formula & symmetry & case & method & remark & result \\
\hline
Co2PSb & P-6m2, No. 187 & - & PET-OMat-S (machine-learned potential) & without LO-TO splitting & maximum zone-center phonon frequency (no LO-TO splitting) 310 cm⁻¹ \\
SrV2C2 & P4mm, No. 99 & ferromagnetically ordered & DFT (PBE) & - & volume per atom 16.9 A^3/atom \\